DFT results

formula; space group; case; functional; result
silver radium rhenium oxide (AgRa2ReO6); Fm-3m, cubic; -; PET-MAD-S 1.6 (machine-learned potential); atomic volume 15.8 Å³ per atom
Cs4Rb4ZnHgBi4; C2/m; at 1.5 GPa; WC; CBM effective mass 0.24 mₑ
europium bismuth antimonide (Eu2BiSb2); Immm, orthorhombic; -1% uniaxial strain along [010]; DFT-PBEsol; "D(E) averaged from about 0.2 eV below to about 0.2 eV above EF 1.942 states/eV per atom; spin polarisation in the vicinity of the Fermi level 81.71 %; largest atomic spin magnetic moment 6.526 Bohr magnetons; energy difference ΔE with respect to the unstrained lattice 0.614 meV/atom; axial stress under uniaxial loading (tensile positive) -0.631 GPa"
lithium nickel oxide (Li2NiO2); P-3m1, trigonal; spins up-up-down; r2SCAN50; net magnetization 0.13 μ_B/atom